* BaCuBiSe₃ (010) surface (P2₁/m), slab thickness = 4.2 Å: PBEsol E_vac − E_VBM 4.4 eV
* InB₂P₂As (112̄0) surface (P3m1), slab thickness = 3.5 Å: r2SCAN E_vac − E_VBM 5.7 eV
* MgAs2O6 (P-31m), (11-20) surface, 9.6 Å film: HSE06 E_vac − E_VBM 8.9 eV
* scheelite strontium tungstate (101) surface, slab thickness = 14.8 Å: HLE16 E_vac − E_VBM 7.4 eV
* scheelite scandium vanadate (001) surface, slab thickness = 13.2 Å: HISS E_vac − E_VBM 9.6 eV
* BeAs₂ (001) surface (P2₁/c), slab thickness = 11.0 Å: HSE06 E_vac − E_VBM 5.5 eV
* Li₃YAs₂, slab cut parallel to the (101̄0) plane, slab thickness of about 11 Å, indexed in the ordered cell, Li atoms nearest the surface replaced with Na: HSEsol E_vac − E_VBM 3.2 eV
* calcium nitride (Ca₃N₂) (C2/m), (100) face, slab thickness = 12.1 Å: LDA E_vac − E_VBM 2.8 eV
* KPbP (P63mc), (11-20) surface, 6.2 Å film: PBEsol E_vac − E_VBM 3.6 eV
* ordered Mg₀.₂Cd₀.₂Zn₀.₆Te (112̄0) surface (R3m), slab thickness = 8.8 Å: AM05 E_vac − E_VBM 5.3 eV
* Cs₂NiBr₅ (100) surface (I4mm), slab thickness = 18.8 Å: HISS E_vac − E_VBM 7.2 eV
* K2VCl3F (Immm), (010) surface, 4.9 Å film: PBEsol (remark: not the ground state) E_vac − E_VBM 2.7 eV
* scandium aluminate (ScAlO₃), slab cut parallel to the (010) plane, slab thickness of about 8 Å, indexed in the ordered cell, Sc atoms nearest the surface replaced with In: LDA E_vac − E_VBM 5.9 eV
* AgCuAl2Se4 (I-42m), (100) surface, 14.0 Å film: HSE06 E_vac − E_VBM 6.2 eV
* Cs₄BeP₂ (112̄0) surface (R3̄m), slab thickness = 12.0 Å: PBEsol E_vac − E_VBM 2.2 eV
* ordered In₀.₆Ga₀.₄P₀.₈Sb₀.₂ (112̄0) surface (R3m), slab thickness = 8.2 Å: LDA E_vac − E_VBM 5.2 eV